First-principles data

The reaction O-H* + SiMe3Cl → O-SiMe3* + HCl (first ligand exchange) on alpha-cristobalite SiO2 (101) surface, single silanol coverage 4.9 /nm² (cell cross-section 1.63 nm² parallel to the surface) was studied in rev-vdW-DF2//r2SCAN+rVV10 (remark: not checked against measurements), where its adsorption energy before reaction (negative if bound) equals -0.51 eV, its energy of reaction between isolated reactants and isolated products equals -0.20 eV, its reaction energy at the most stable site found, from separated reactants to separated products equals -0.27 eV, its product-complex energy relative to the separated reactants (products adsorbed, not yet desorbed) equals -0.48 eV and its desorption energy of the gas-phase product equals 0.28 eV.
Within r2SCAN+rVV10, the reaction Si3H8(g) → Si2H5* + SiH3* (dissociative adsorption) at the two atoms of one dimer (bare Ge and bare Ge) on otherwise H-passivated Si(001)-2×1 surface (cell cross-section 2.36 nm² parallel to the surface) (remark: not checked against measurements) is found to have an adsorption energy before reaction (negative if bound) of -0.57 eV and a reaction energy from separated reactants to product of -2.31 eV.